First-principles data

Compound	Symmetry	System	Functional	Remark	Defect formation energy [eV]
Ti2PdN	No. 194	neutral V(Ti) center, 32-atom cell, from the pure elements	SevenNet-l3i5 (machine-learned potential)	-	2.15
Ca2Pt3PdAl4	No. 115	neutral Ca(Al) center (site 3 of 3), 30-atom cell, from the pure elements	GGA-PBEsol	-	1.65
RbNaTeBr6	No. 149	neutral Rb(i) center, 27-atom cell, from the pure elements	MACE-MPA-0 (machine-learned potential)	-	-2.81
MgSc2InN	No. 123	neutral H(i) center, 30-atom cell, from the pure elements	SevenNet-0 (machine-learned potential)	-	-0.44
Cd4OF6	No. 137	neutral Cd(i) center, 44-atom cell, from the pure elements	vdW-DF	doubtful: it includes the strain energy of another functional's geometry	2.57
LaY2In6	No. 191	neutral Y(In) center, 27-atom cell, from the pure elements	HSE	doubtful: it includes the strain energy of another functional's geometry	0.60
Al7P5As2	No. 160	neutral Al(i) center, 56-atom cell, from the pure elements	GGA-PBEsol	doubtful	3.22
ordered Mg1.5Zn0.5In	No. 123	neutral V(In) center, 24-atom cell, from the pure elements	BLYP	doubtful: it includes the strain energy of another functional's geometry	0.16